{"formula": "lithium zinc thiophosphate", "sg": "I-4, no. 82", "xc": "rSCAN", "formation energy [eV per atom]": -0.81}
{"formula": "Ni3Al", "sg": "Fm-3m", "xc": "DFT-PBEsol", "remark": "without LO-TO splitting", "highest zone-center phonon frequency [cm⁻¹]": 333}
{"formula": "Pt2B", "sg": "P63/mmc, no. 194", "case": "+1.5% (0001) biaxial strain", "xc": "DFT-r2SCAN", "remark": "without LO-TO splitting", "highest zone-center phonon frequency [cm⁻¹]": 479}
{"formula": "HfSn2C3", "sg": "P3m1, no. 156", "xc": "DFT-HSE06", "volume [Å³ per atom]": 15.9}
{"formula": "ScPt2Ni", "sg": "P4/mmm, no. 123", "xc": "DFT-PBEsol", "elastic constant C12 [GPa]": 166.8, "elastic constant C13 [GPa]": 155.5, "elastic constant C33 [GPa]": 293.0, "elastic constant C44 [GPa]": 116.4, "largest spin moment on one atom [μB]": 0.358, "Poisson's ratio (Hill average)": 0.292}
{"formula": "HfZrS4", "sg": "P2/m, no. 10", "case": "-1.6% (001) biaxial strain", "xc": "rev-vdW-DF2", "calculated band gap [eV]": 0.66}
{"formula": "Rb2AgTeH", "sg": "P4/mmm, no. 123", "xc": "r2SCAN+rVV10", "density of states within about 0.4 eV of the Fermi level [states/eV per atom]": 0.208}
{"formula": "Cd3In2GaP3Se3", "sg": "Cm, no. 8", "xc": "AM05", "formation energy [eV per atom]": -0.39}